trigonal W2HfSiC4 (P3m1)
functional: r2SCAN+rVV10
volume: 12.9 Å³ per atom

orthorhombic Al6Fe3Ti2Hf (Imm2)
functional: PBEsol0
calculated smallest direct gap: 1.720 eV

tetragonal SnZn2GeAs4 (I-4)
functional: GGA-PBEsol
remark: without LO-TO splitting
highest zone-center phonon: 255 cm⁻¹

trigonal SnSiC (P-3m1)
functional: MS1
density of states within about 0.2 eV of the Fermi level: 0.065 states/eV per atom

tetragonal PtNaPO4 (I4/mcm)
functional: GGA-PBEsol
mean electronic relative permittivity: 3.263
long-wavelength refractive index (mean over directions): 1.806
birefringence (extraordinary less ordinary index): 0.557

cubic ZnAuYLa (F-43m)
functional: HSE
remark: without LO-TO splitting
highest zone-center phonon: 130 cm⁻¹

hexagonal Ag3Pt2La (P6/mmm)
functional: HSE03+SOC
volume: 20.1 Å³ per atom

trigonal ZrLiNaF6 (P312)
functional: r²SCAN
static dielectric constant: 6.6

FeAlGe (P4/nmm), +6.75% shear strain between [110] and [001]
functional: MS-PBEl
density of states within about 0.2 eV of the Fermi level: 0.515 states/eV per atom
energy relative to the unstrained cell: 10.04 meV/atom
shear stress: 4.501 GPa

B2 GaCo, at 6 GPa
functional: SG4
remark: without LO-TO splitting
highest zone-center phonon: 262 cm⁻¹

Hf2N (R-3m)
functional: r²SCAN
formation energy: -1.33 eV per atom

rhombohedral Ga2ZnSc (R-3m)
functional: GGA-PBEsol
density of states within about 0.2 eV of the Fermi level: 0.361 states/eV per atom
mean Fermi velocity: 5.626 10⁵ m/s
shear modulus (Hill average): 45.18 GPa
Young's modulus (Hill average): 114.5 GPa
elastic constant C11: 168.6 GPa
elastic constant C12: 52.62 GPa

cubic AlCu2Ti (Fm-3m), +1% biaxial strain in the (110) plane
functional: HISS
remark: without LO-TO splitting
highest zone-center phonon: 302 cm⁻¹

triclinic V2O2IBr3 (P1)
functional: r²SCAN
remark: doubtful: it includes the strain energy of another functional's geometry
formation energy: -1.65 eV per atom

Cu2GeSiAs4 (I-42m)
functional: PET-MAD-S 1.6 (machine-learned potential)
formation energy: -0.05 eV per atom

Cs2Ag2SeTe (P-6m2)
functional: GGA-PBEsol
shear modulus (Hill average): 15.17 GPa
Young's modulus (Hill average): 38.70 GPa
elastic constant C11: 66.84 GPa
elastic constant C12: 33.59 GPa
elastic constant C13: 11.97 GPa
elastic constant C33: 34.37 GPa

cubic Zn4Te3Se (P-43m)
functional: r²SCAN
formation energy: -0.62 eV per atom

orthorhombic TiYB4 (Pmma), 2 + 2 superlattice
functional: PET-OMat-S (machine-learned potential)
volume: 10.3 Å³ per atom

tetragonal Au3Co (P4/mmm)
functional: GGA-PBEsol
remark: not the ground state
volume: 15.5 Å³ per atom

tetragonal Be3Fe (P4/mmm), +0.8% uniaxial strain along [110]
functional: WC
remark: not the ground state
magnetic moment: 0.00 μB per atom

tetragonal MoLaN2 (P4/mmm)
functional: PBEsol+DMFT
largest lasting moment of a d shell in the paramagnet: 0.155 μB
largest instantaneous moment of a d shell: 1.735 μB
mass enhancement of the quasiparticles: 1.148

NaIrSSe (R3m)
functional: GGA-PBEsol
bulk modulus: 68 GPa

tetragonal Rh2OsTa (P4/mmm)
functional: r²SCAN
volume: 14.6 Å³ per atom

hexagonal ZnTi3O (P6_3/mmc)
functional: GGA-PBEsol
volume: 13.3 Å³ per atom

rhombohedral Zn3Cd2Se5 (R3m), on the lattice of Cd2Zn3S5
functional: mBJ
calculated band gap: 2.31 eV

W2Ti2S7Se (P3m1)
functional: r2SCAN+D3(BJ)
lowest optical phonon at the zone centre (negative if imaginary): 15.09 cm⁻¹

orthorhombic Al3B2As5 (Imm2), +1.5% biaxial strain in the (100) plane
functional: r²SCAN
volume: 19.4 Å³ per atom

As2OS2 (P1)
functional: rVV10
shear modulus (Hill average): 11.48 GPa
Young's modulus (Hill average): 28.98 GPa
Poisson's ratio (Hill average): 0.262

Ir2ZnGe (P4/mmm)
functional: r²SCAN
formation energy: -0.17 eV per atom

cubic RuMoW2 (Fm-3m), on the lattice of Nb2MoRu
functional: HSE
calculated band gap: 0.00 eV

In6WO12 (R-3)
functional: GGA-PBEsol
lowest optical phonon at the zone centre (negative if imaginary): 87.77 cm⁻¹
mean electronic relative permittivity: 5.461
long-wavelength refractive index (mean over directions): 2.337
birefringence (extraordinary less ordinary index): -0.072

tetragonal Lu4CNO2 (I4/mmm)
functional: GGA-PBEsol
formation energy: -2.18 eV per atom